Simulation summary

With r²SCAN, we obtain for the (010) surface of Ga3Al2As3Sb2 in Cm (6.2 Å film) a surface energy per unit area of 0.71 J/m2. Calculations on IrPdTe3 in Cmc21 with r²SCAN yield an a-axis lattice constant of 4.058 Å, a unit-cell parameter b of 20.96 Å, a unit cell dimension c of 5.514 Å, a crystal density of 9.649 g/cm³, a mean nearest-neighbor separation of 2.674 Å and a shortest interatomic distance d_min of 2.647 Å. Calculations on Ag3LaSb2 in P-3m1 with PET-OMat-S (machine-learned potential) (remark: without LO-TO splitting) yield a highest-frequency Γ mode without LO–TO splitting of 135 cm⁻¹. With rev-vdW-DF2, we obtain for a substitutional cadmium impurity at the zinc site in ZnCaTeO5 in C2/c (1 of 4 replaced) (remark: doubtful: it includes the strain energy of another functional's geometry) a substitutional energy of 1.41 eV. Calculations on a substitutional cobalt impurity at the silicon site in ZnSiO3 in Ibam (1 of 8 replaced) with DSH yield a calculated ε(lowest unoccupied) − ε(highest occupied) of 5.782 eV, a total spin magnetic moment of the cell of 5 μ_B and a largest local magnetic moment (spin contribution) of 3.633 μ_B. With HISS, we obtain for the (0 0 1) Au2Ho surface in I4/mmm (t_film = 4.5 Å) a net magnetic moment μ of 1.41 Bohr magnetons per atom. Calculations on Pb3S2Se in C2/c with r²SCAN yield a calculated largest energy gap near the Fermi level of 0.692 eV and a calculated ε(lowest unoccupied) − ε(highest occupied) of 0.692 eV. With MACE-MPA-0 (machine-learned potential), we obtain for a substitutional mercury impurity at the indium site in AlGa3In4Se8 in P-42m (1 of 8 replaced) a substitutional energy of 0.32 eV. With MS-B86bl, we obtain for the (001) surface of Sr4IrPd in C2/c (9.6 Å film) (remark: doubtful: it includes the strain energy of another functional's geometry) a surface energy per unit area of 0.39 J/m2. With TM, we obtain for Rh3W in P63/mmc a calculated energy gap of 0.00 eV. With SevenNet-l3i5 (machine-learned potential), we obtain for Zn6NiFe3V2 in I4mm a formation energy from the elements of -0.04 eV per atom. With MACE-MPA-0 (machine-learned potential), we obtain for neutral carbon at an interstitial site in AgAu5 in P4/mmm (supercell size: 24 atoms, chemical potential limit: Ag-rich) an E_form of 4.20 eV. Calculations on the (11-20) Zn3Mg2S3Te2 surface in R3m (t_film = 6.1 Å) with HSE yield a mean nearest-neighbor separation of 2.376 Å, a film thickness t from the outermost nuclear positions of 4.809 Å and a shortest interatomic distance d_min of 2.253 Å. Calculations on a neutral rubidium-on-silver antisite defect in AgRb5Sb2 in R-3m (vs. pure elements, 32 atoms/cell) with HSE (remark: doubtful: it includes the strain energy of another functional's geometry) yield an E_form of 1.56 eV. With PET-OMat-S+D3(BJ) (machine-learned potential), we obtain for Cs2CuAuI6 in I4/mmm (remark: without LO-TO splitting) a highest-frequency Γ mode without LO–TO splitting of 252 cm⁻¹. Calculations on the (0 1 0) Al3CuCoRh surface in Amm2 (t_film = 4.1 Å) with LDA yield a work function φ of 4.77 eV.